According to PBEsol, a nitrogen-on-oxygen substitution (site 2 of 3) in Y$_{4}$S$_{3}$O$_{4}$ [Amm2] (1 in 12) (remark: doubtful) has a total spin magnetic moment of the cell of 0.481 Bohr magnetons and a highest spin moment of any atom of 0.163 Bohr magnetons.
According to MS0, a gallium-on-germanium substitution in germanium dioxide [Pnma] (1 in 8) has a total spin magnetic moment of the cell of 1 Bohr magnetons and a highest spin moment of any atom of 0.374 Bohr magnetons.
According to optB88-vdW, P substituting for Se in Ag2Bi2O2SSe [P4mm] (1 in 4) (remark: doubtful) has a total spin magnetic moment of the cell of 0.369 Bohr magnetons and a highest spin moment of any atom of 0.160 Bohr magnetons.
According to HSE06, Si substituting for Al in Rb2LiAlF6 [P-3m1] (1 in 6) (remark: doubtful) has a total spin magnetic moment of the cell of 0.250 Bohr magnetons and a highest spin moment of any atom of 0.008 Bohr magnetons.
According to HSEsol, Cr substituting for Ga in chalcopyrite CuGaTe2 [I-42d] (1 in 10) has a total spin magnetic moment of the cell of 3 Bohr magnetons and a highest spin moment of any atom of 3.714 Bohr magnetons.
According to r2SCAN, a neutral O vacancy (site 1 of 4) in MgV3O4F4 [Pm] (24-atom cell) has a total spin magnetic moment of the cell of 12 Bohr magnetons and a highest spin moment of any atom of 2.162 Bohr magnetons.
According to r2SCAN, an iridium-on-tantalum substitution in wolframite-type scandium tantalate (12.5% Ir) has a total spin magnetic moment of the cell of 2 Bohr magnetons and a highest spin moment of any atom of 0.931 Bohr magnetons.
According to PBEsol+D3, a bismuth-on-tin substitution (site 1 of 2) in ordered Na$_{0.5}$Li$_{0.5}$SnBr$_{3}$ [R3] (1 in 6) has a total spin magnetic moment of the cell of 1 Bohr magnetons and a highest spin moment of any atom of 0.541 Bohr magnetons.
At the r2SCAN level, an indium-on-iridium substitution in BaIrRhCu [R3m] (1 in 8) (remark: doubtful) shows a total spin magnetic moment of the cell of 5.974 Bohr magnetons.
At the PBEsol level, a neutral hydrogen interstitial in SrBeAsH [P3m1] (36-atom cell) (remark: doubtful) shows a total spin magnetic moment of the cell of 0.481 Bohr magnetons and a highest spin moment of any atom of 0.069 Bohr magnetons.
According to r²SCAN+D3(BJ)-ATM, a neutral lithium interstitial in RbGeSbBr$_{6}$ [P312] (27-atom cell) has a total spin magnetic moment of the cell of 1 Bohr magnetons.
According to r²SCAN+rVV10, the neutral oxygen vacancy (site 4 of 4) in potassium dichromate [C2/c] (44-atom cell) has a total spin magnetic moment of the cell of 2 Bohr magnetons and a highest spin moment of any atom of 1.419 Bohr magnetons.
At the vdW-DF-cx level, Pd substituting for Ta in M-YTaO4 [C2/c] (1 in 4) shows a total spin magnetic moment of the cell of 1 Bohr magnetons and a highest spin moment of any atom of 0.271 Bohr magnetons.
According to TASK, a neutral P vacancy in Al4PAs3 [Pm] (32-atom cell) has a total spin magnetic moment of the cell of 0.988 Bohr magnetons and a highest spin moment of any atom of 0.117 Bohr magnetons.
According to r2SCAN, a neutral Sc-on-Mn antisite in Sc2MnS4 [Fd-3m] (28-atom cell) (remark: not the ground state; doubtful: the moment doesn't fit the electron count, so bands are partly filled on this k-mesh) has a total spin magnetic moment of the cell of 14.56 Bohr magnetons and a highest spin moment of any atom of 4.337 Bohr magnetons.
According to r²SCAN+rVV10, a mercury-on-aluminum substitution in K$_{2}$H$_{2}$AlOF$_{5}$ [Cmcm] (1 in 4) has a total spin magnetic moment of the cell of 1 Bohr magnetons and a highest spin moment of any atom of 0.363 Bohr magnetons.
According to r2SCAN, a neutral Se vacancy (next to 1 Al, 2 Cr and 1 Zn) in Zn2Cr3AlSe8 [R-3m] (28-atom cell) has a total spin magnetic moment of the cell of 19.93 Bohr magnetons and a highest spin moment of any atom of 3.450 Bohr magnetons.
According to r2SCAN, the neutral arsenic vacancy (site 3 of 5) in In$_{3}$Al$_{3}$As$_{5}$Sb [P3m1] (36-atom cell) (remark: doubtful: the moment doesn't fit the electron count, so bands are partly filled on this k-mesh) has a total spin magnetic moment of the cell of 0.875 Bohr magnetons and a highest spin moment of any atom of 0.098 Bohr magnetons.
At the MGGAC level, the neutral nitrogen vacancy (next to 3 Ga and 1 In) in ordered In$_{0.125}$Ga$_{0.75}$Al$_{0.125}$N [F-43m] (32-atom cell) shows a total spin magnetic moment of the cell of 0.901 Bohr magnetons and a highest spin moment of any atom of 0.117 Bohr magnetons.
According to BEEF-vdW, Hg substituting for Ga (site 2 of 3) in In5Ga3Se5S3 [P3m1] (11.1% Hg) (remark: doubtful) has a total spin magnetic moment of the cell of 0.123 Bohr magnetons and a highest spin moment of any atom of 0.011 Bohr magnetons.
At the BLYP level, an arsenic-on-silicon substitution in barium disilicide [P4$_{3}$32] (1 in 16) (remark: doubtful) shows a total spin magnetic moment of the cell of 0.277 Bohr magnetons and a highest spin moment of any atom of 0.012 Bohr magnetons.
According to r²SCAN+D3(BJ), Se substituting for Br in Y2O2BrI [P4mm] (1 in 4) has a total spin magnetic moment of the cell of 1 Bohr magnetons.
According to PBEsol, a gold-on-manganese substitution in SrMn$_{2}$F$_{6}$ [C2/m] (1 in 8) (remark: not the ground state) has a total spin magnetic moment of the cell of 34 Bohr magnetons and a highest spin moment of any atom of 4.227 Bohr magnetons.
At the TASK level, a cadmium-on-silicon substitution (site 3 of 4) in 8H-silicon carbide (3.12% Cd) (remark: doubtful: the moment doesn't fit the electron count, so bands are partly filled on this k-mesh) shows a total spin magnetic moment of the cell of 0.875 Bohr magnetons and a highest spin moment of any atom of 0.091 Bohr magnetons.
At the LDA level, a neutral sodium antisite on the manganese site in Na$_{2}$MnSnSe$_{4}$ [P-4] (32-atom cell) shows a total spin magnetic moment of the cell of 4 Bohr magnetons and a highest spin moment of any atom of 4.588 Bohr magnetons.
According to MS1, a ruthenium-on-tungsten substitution in Ba$_{2}$WO$_{5}$ [Pnma] (1 in 4) has a total spin magnetic moment of the cell of 2.001 Bohr magnetons and a highest spin moment of any atom of 1.212 Bohr magnetons.
At the HSEsol level, a lanthanum-on-barium substitution in Ba$_{2}$ZrFeO$_{6}$ [Fm-3m] (1 in 6) (remark: doubtful: the run may have ended in a false, metastable or unconverged electronic or spin state) shows a total spin magnetic moment of the cell of 5 Bohr magnetons and a highest spin moment of any atom of 1.854 Bohr magnetons.
At the r2SCAN level, a phosphorus-on-sulfur substitution (next to 1 Ag, 1 Ge and 2 Rh) in AgRhGeS$_{4}$ [Imma] (1 in 16) (remark: doubtful: the moment doesn't fit the electron count, so bands are partly filled on this k-mesh) shows a total spin magnetic moment of the cell of 0.546 Bohr magnetons and a highest spin moment of any atom of 0.101 Bohr magnetons.
According to WC, a bismuth-on-silicon substitution in β-cristobalite silica [I-42d] (12.5% Bi) has a total spin magnetic moment of the cell of 1 Bohr magnetons and a highest spin moment of any atom of 0.143 Bohr magnetons.
According to PBEsol, a cobalt-on-tungsten substitution (site 1 of 2) in γ-tungsten trioxide (1 in 8) has a total spin magnetic moment of the cell of 3 Bohr magnetons and a highest spin moment of any atom of 1.314 Bohr magnetons.
According to PBEsol, Hf substituting for U in UMoB4 [Cmmm] (1 in 4) (remark: doubtful) has a total spin magnetic moment of the cell of 0.000 Bohr magnetons.
According to TASK, a neutral lithium interstitial in LiH$_{2}$SeI [Pmma] (40-atom cell) has a total spin magnetic moment of the cell of 0.993 Bohr magnetons and a highest spin moment of any atom of 0.258 Bohr magnetons.